RbScP2S6 (space group Fdd2, No. 43) by r2SCAN + SOC => r2SCAN gap with SOC 2.88 eV
Cs2HfAt6 (space group Fm-3m, No. 225) by r2SCAN + SOC => r2SCAN gap with SOC 1.40 eV